Computed values

When an O atom (neighbours Ga at 1.92 Å (which has 4 O), Zn at 2.03 Å (4 O), Zn at 2.07 Å (3 O), In at 2.12 Å (5 O); 2.48 Å from the defect) at an O vacancy (charge 0; the missing O was bonded to 2 In and 1 Zn; nearest metals Zn at 1.7 Å, In at 1.9 Å, In at 2.4 Å, Zn at 2.9 Å and Zn at 3.1 Å) in amorphous InGaZnO4 quenched at 270 K/ps is calculated with r2SCAN meta-GGA (remark: such values missed their lab check; a learned potential made the glass), the quadrupole coupling C_Q of ¹⁷O is -2.66 MHz and the field-gradient asymmetry η is 0.57.
When the surface reaction Ta((CH3)3CN)(ads) → Ta(ads) + (CH3)3CN(ads) on TaSi2(10-12) (Si termination) is calculated with r2SCAN+rVV10//rev-vdW-DF2 (remark: the same calculation in rev-vdW-DF2 missed its lab check), the activation barrier from the adsorbed reactant is 1.26 eV.
When an O atom (bonded to 1 Ga and 3 Zn; 3.17 Å from the defect) at an O vacancy holding two H (charge +2; as one H on metal and a hydroxyl; the missing O was bonded to 1 Ga and 3 Zn; nearest metals Ga at 1.8 Å, Zn at 2.1 Å, Zn at 2.3 Å, Zn at 2.8 Å and Zn at 3.3 Å) in amorphous In-Ga-Zn oxide (In:Ga:Zn = 1:3:6) is calculated with LAK on r2SCAN geometries (remark: such values missed their lab check; a learned potential made the glass; the structure isn't a minimum in HSE06), the quadrupole coupling C_Q of ¹⁷O is -2.56 MHz.
We ran r2SCAN molecular dynamics on a recoiling Si atom in Si in Fd-3m (bonded to 4 Si, 144-atom cell at 0 K, kicked about 3° off [311], 32° from pointing at a bonded neighbour, on a line that passes 1.2 Å from the Si atom 2.0 Å ahead, one trajectory after a recoil of 11.9 eV) and found that its potential energy over the perfect crystal's (at 3.76 fs) is 0.87 eV, its potential energy over the perfect crystal's (at 5.05 fs) is 1.57 eV, its potential energy over the perfect crystal's (at 7.79 fs) is 3.47 eV, its potential energy over the perfect crystal's (at 10.92 fs) is 5.19 eV, its potential energy over the perfect crystal's (at 16.87 fs) is 4.89 eV and its potential energy over the perfect crystal's (at 25.93 fs) is 6.02 eV.
When the reaction Si-O + HCl → Si-Cl + H-O of one molecule with one Si-O bond in amorphous phase of Si2N2O (at one 1.63 Å bond selected for low transition-state and product energies, attacked Si coordinated by 3 O and 1 N, leaving O by 2 Si, Si–O–Si angle 120°) is calculated with rev-vdW-DF2 on r2SCAN+rVV10 geometries (remark: the same calculation in r2SCAN+rVV10 missed its lab check on reaction energies; a learned potential made the glass; the attacked bond doesn't fully break), the reaction energy (from the free gas and the empty glass, negative if favourable) is -0.24 eV.
We ran PBEsol on r2SCAN geometries on an extra Li atom in amorphous SiO2 of low density (charge +1, mean over cells) (remark: not checked against measurements; the glass is a bond-switching model) and found that its barrier to migrate 10 Å from its lowest site is 0.61 eV.
When the reaction CCHCH2CC* → CCH2CHC* + C* on Ir(111) is calculated with harmonic transition-state theory on optB88-vdW//rev-vdW-DF2 (remark: the same calculation in rev-vdW-DF2 missed its lab check on barriers), the log10 of the forward rate constant in s⁻¹ (200 °C) is -0.1, the log10 of the forward rate constant in s⁻¹ (300 °C) is 2.2, the log10 of the forward rate constant in s⁻¹ (400 °C) is 3.8 and the log10 of the backward rate constant in s⁻¹ (300 °C, per site at unit coverages) is 0.1.
We ran PBEsol ΔSCF on r2SCAN+rVV10 geometries on an N atom (bonded to 2 H and N) of gaseous methylhydrazine (MeNHNH2) (isolated molecule) and found that its core-level N 1s binding energy (from the vacuum level, calibrated to one measured line) is 405.72 eV and its core-level N 1s binding-energy shift (relative to N bonded to 3 H in gaseous NH3) is 0.20 eV.
When the Co-on-Mo substitutional defect at a C11b MoSi2 (112)/[1-10] symmetric tilt boundary (solute coverage of 4.89 nm⁻²) is calculated with PBEsol + Landauer transport (remark: the same calculation in r2SCAN missed its lab check on pure metals' clean boundaries; the functionals differ widely on the added resistance; may not be converged; sensitive to the cell, as the crystal has few channels), the specific resistance added to the clean boundary's is 0.7 fΩ m², the specific resistance is 14.4 fΩ m², the mean electron reflection probability is 67.5 % and the Landauer conductance per area is 0.04694 ×10¹⁵ S/m².
We ran scalar-relativistic r2SCAN on an isolated neutral Kr–Ir atom pair (lowest state found, referenced to the free atoms) (remark: not checked against measurements) and found that its interaction energy (0.8 Å apart) is 590.7 eV, its interaction energy (0.9 Å apart) is 364.2 eV and its interaction energy (1 Å apart) is 227.4 eV.
We ran r2SCAN ΔSCF on r2SCAN+rVV10 geometries on a surface Mo atom (bonded to 10 Mo, and to Cl and Si of the adsorbate; 0.2 Å above the adsorbate-free surface's top heavy atom; one of 2 alike) beside reacted SiCl4 (split into ClSi (on Mo) and 3 × Cl (on Mo)) on adsorbate-free Mo(110) (surface coverage 0.89 nm⁻²) (remark: its lab check passed, but had no case like this; other products may be lower) and found that its core-level Mo 3d5/2 binding energy (from the Fermi level, calibrated to one measured line) is 227.82 eV, its core-level Mo 3d5/2 binding-energy shift (relative to the substrate's own line) is -0.08 eV, its initial-state part of the Mo 3d5/2 shift (relative to the substrate's own line) is 0.08 eV and its final-state (screening) part of the Mo 3d5/2 shift (relative to the substrate's own line) is -0.16 eV.
We ran rev-vdW-DF2 on r2SCAN+rVV10 geometries on one Zr atom on free-standing monolayer h-BN with a single N vacancy (remark: the same calculation in r2SCAN+rVV10 missed its lab check; a lower state that displaces an atom of the sheet isn't counted) and found that its binding energy (at its deepest site, against the free atom, positive if bound) is 4.04 eV and its energy relative to an adatom on the pristine sheet (at its deepest site) is -2.95 eV.